When the Ti_Si defect in beta-trisilicon tetranitride (charge -2, spin 1, about Cs symmetry, nucleus: Ti with 5 N at 1.96 to 2.67 Å, part of the defect and with the most spin) is calculated with r2SCAN on HSE06 geometries (remark: not checked against measurements; the sign means little, as η is near 1), the ⁴⁷Ti quadrupolar coupling constant is -27.7 MHz.

When the reaction Co(Me-amd)* + H* → Co* + HMe-amd* on Si-terminated CoSi2(111) (HMe-amd: N,N'-dimethylacetamidine, Me-amd: N,N'-dimethylacetamidinate) is calculated with RPBE//rev-vdW-DF2 (remark: only an estimate, as no saddle converged), the activation barrier with respect to the separately adsorbed reactants is 0.97 eV.

We ran r2SCAN+rVV10 on the reaction GeH4(g) → GeH3* + H* (dissociative adsorption; GeH3 goes to the C atom and H to the Si atom) at an atom of a step's edge and a top atom bonded to it (bare C and bare Si) on 4H-SiC(0001) with bilayer-height steps and H termination away from the reaction site (A = 2.62 nm² per surface cell) and found that its ZPE contribution to the surface reaction barrier Ea, referenced to the adsorbed reactant is -0.01 eV, its ZPE contribution to the saddle-point energy relative to the separated reactants is 0.04 eV, its zero-point energy correction to the adsorption energy before reaction is 0.05 eV and its ZPE(product) − ZPE(separated reactants) is 0.11 eV.

When a gain peak (mostly the symmetric N-H stretch of weakly hydrogen-bonded NH2 bonded to Al) in the infrared difference spectrum (after less before, reacting groups only, field normal to the surface, 20 cm-1 line width) of the step N-H* + Hf(NMe2)4 → N-Hf(NMe2)3* + HNMe2 on AlN(10-10) with all Al on-top sites singly occupied by NH2 and all N on-top sites by H (in-plane cell area of 0.9 nm²) is calculated with r2SCAN+rVV10 (remark: not checked against measurements; noisy force constants; the product may have lower forms), the ΔIIR gained per cell (equal-height single line) is 4.3 km/mol.

We ran r²SCAN on Al at the fcc Rh Σ7 (321)[-111] symmetric tilt GB (solute on the Rh site 2.4 Å away from the interface plane, boundary area of 0.81 nm² per solute atom) (remark: this method missed its lab check) and found that its E_seg vs. substitutional solute in bulk Rh (E_seg < 0: segregation favored) is 0.05 eV.

When a Ga atom (bonded to 4 O at 1.81 to 1.89 Å) (the lower in coupling of 2 such) in amorphous ternary oxide containing gallium and zinc in a mole ratio of 1 to 2 (pristine structure from quench run 1) is calculated with r2SCAN with semicore states (remark: such values missed their lab check; a learned potential made the glass; the sign means little, as η is near 1), the ⁷¹Ga quadrupole coupling constant (C_Q) is -11.0 MHz.

When interstitial H (charge 0; with a neutral H atom or a hole on O) in amorphous ternary oxide containing gallium and zinc in a mole ratio of 1 to 5 is calculated with HSE06 on r2SCAN geometries (remark: not checked against measurements; a learned potential made the glass; such forms are almost never the stable ones; some sites aren't minima in HSE06; some sites ionize in HSE06), the σ of the entire EPR pattern (In, Ga and H hfs), avg. of 9 sites is 11.8 mT, the square root of the second central moment of the full In, Ga and H EPR hyperfine pattern, minimum over 9 sites is 8.2 mT, the greatest overall electron spin resonance rms line width due to In, Ga and H hyperfine structure among 9 sites is 14.8 mT and the 1σ scatter over 9 sites in the square root of the second central moment of the full ESR spectrum from In, Ga and H hyperfine splittings is 2.4 mT.

We ran r2SCAN-D4//ωB97X-D3(BJ) on the gas-phase formation of TiClI3 and SiCl3I from TiI4 and SiCl4 via ligand exchange (remark: not checked against measurements) and found that its H(products) − H(reactants) at 298 K is 10.0 kJ/mol.

When the reaction Mo(PhEt)2 → C16H19Mo* + H* (by C-H scission; Mo(PhEt)2 = bis(ethylbenzene)molybdenum) at a full inhibitor layer of butanethiol (bound by BuSH → C4H9* + S* + ½ H2; 2.7 per nm²), less one molecule per cell, on bare W(110) surface (A = 1.48 nm² per cell) is calculated with r2SCAN+rVV10 (remark: not checked against measurements), the activation energy Ea referenced to the adsorbed state is 0.40 eV.

We ran rev-vdW-DF2//r2SCAN+rVV10 on the reaction [C4H7O2]* + HfCl4 → Cl* + [C4H7O2]HfCl3* at a full inhibitor layer of butanoic acid (bound by nPrCOOH → C4H7O2* + ½ H2; 6.3 per nm²) on bare Ru(0001) surface (A = 1.57 nm² per cell) (remark: not checked against measurements; from a constrained structure, not a true saddle) and found that its apparent activation energy relative to the separated reactants is 3.92 eV and its activation energy Ea referenced to the adsorbed state is 4.22 eV.

We ran a collision-limit estimate on ωB97M(2)//PBE0-D3(BJ) on the gas-phase reaction GaHBr2 → GaBr2 + H (remark: not checked against measurements) and found that its upper bound on log10(k∞/s⁻¹) at 200 °C is -18.4, its upper bound on log10(k∞/s⁻¹) at 300 °C is -12.3 and its upper bound on log10(k∞/s⁻¹) at 400 °C is -8.0.

We ran harmonic transition-state theory on optB88-vdW//rev-vdW-DF2 on the reaction Hf(N(CH3)2)2(NH3)* → Hf(N(CH3)2)(NH3)* + N(CH3)2* on Hf/N-terminated HfN(100) (remark: the same calculation in rev-vdW-DF2 missed its lab check on barriers; the program warned about an electronic state) and found that its 200 °C forward rate constant, log10(k/s⁻¹) is -1.4, its 300 °C forward rate constant, log10(k/s⁻¹) is 1.2 and its 400 °C forward rate constant, log10(k/s⁻¹) is 2.9.

When a Ga atom (bonded to 5 O; 3.73 Å from the defect) at an O vacancy (charge +2; the missing O was bonded to 2 In and 2 Zn; nearest metals In at 2.2 Å, Zn at 2.3 Å, Zn at 2.4 Å, In at 2.5 Å and In at 3.4 Å) in amorphous In-Ga-Zn oxide (In:Ga:Zn = 4:2:3) is calculated with HSE06 on r2SCAN geometries (remark: such values missed their lab check; a learned potential made the glass), the ⁷¹Ga quadrupole coupling constant (C_Q) is -13.0 MHz.

We ran ωB97M-V//ωB97X-D3(BJ) on gaseous Rh(O2CH)3 (name: tris(formato)rhodium) (remark: not checked against measurements; far from the other functionals) and found that its IP_vert is 9.93 eV and its adiabatic ionization potential is 9.76 eV.

We ran HSE06 on amorphous indium gallium zinc oxide (In:Ga:Zn = 1:1:2 in atomic ratio) with interstitial oxygen (at a site where it rests at charge 0 as a peroxide ion, with O bonded to Ga at 1.90 Å, In at 2.47 Å, and O bonded to Ga at 1.89 Å, Zn at 2.03 Å) (remark: a learned potential made the glass; not checked against measurements, and a related check on crystals missed; a single hole may be bound too weakly; one site in one model; includes a lasting rearrangement of the glass; a lower form of another sort isn't counted) and found that its transition level ε(−1/−2) measured down from the CBM is 1.66 eV and its transition level ε(−1/−2) measured from the VBM is 0.90 eV.

When the gas-phase dissociative electron attachment e⁻ + SiFBr2I → SiBr2I + F⁻ is calculated with ωB97M-V//ωB97X-D3(BJ) (remark: not checked against measurements), the thermochemical onset at 0 K is 3.01 eV.